DFT results

| Crystal | Symmetry | System | Method | Remark | Substitution energy E_sub [eV] |
|---|---|---|---|---|---|
| Ti3C2N | C2/m | Zr substituting for Ti (site 2 of 2), 1 in 15 | HSE06 | doubtful: it includes the strain energy of another functional's geometry | 0.64 |
| CsZn4P3 | P4/mmm | Se substituting for P (8-fold site), 1 in 12 | r2SCAN | doubtful | 0.00 |
| Cu2ZnSnSSe3 | P1 | indium substitutional on tin (In_Sn), 1 out of 4 | MACE-MPA-0+D3(BJ) (machine-learned potential) | - | -0.31 |
| MgYCuP2 | P3m1 | indium substitutional on magnesium (In_Mg), 1 out of 9 | r2SCAN | doubtful | 1.82 |
| wurtzite ZnS | - | carbon substitutional on zinc (C_Zn), 1 out of 24 | r2SCAN | - | 6.79 |
| ε-CoSi | - | antimony substitutional on cobalt (Sb_Co), 1 out of 16 | HSE06 | doubtful: it includes the strain energy of another functional's geometry | 6.57 |
| C14 TaCo2 | P63/mmc | Sn substituting for Co (site 2 of 2), 1 in 24 | PET-OMat-S (machine-learned potential) | - | 1.01 |
| Sr2Cu3ZnSn4 | C222 | indium substitutional on tin (In_Sn) (site 1 of 3), 1 out of 12 | r²SCAN+SOC | doubtful: it includes the strain energy of another functional's geometry | -0.01 |
| Mg2SiO4 | P-3m1 | Ta substituting for Mg (site 1 of 2), 1 in 8 | LAK | doubtful: it includes the strain energy of another functional's geometry | 4.42 |
| V3Ga2C | P4132 | aluminum substitutional on gallium (Al_Ga), 1 out of 8 | PBEsol | - | -0.04 |
| Nb3Mo3CN5 | P3m1 | silicon substitutional on carbon (Si_C), 1 out of 4 | r²SCAN+D3(BJ)-ATM+SOC | doubtful: it includes the strain energy of another functional's geometry | 4.07 |
| AuAg2GeSe4 | I-4 | cadmium substitutional on silver (Cd_Ag) (site 2 of 2), 1 out of 8 | OFR2 | doubtful: it includes the strain energy of another functional's geometry | -1.10 |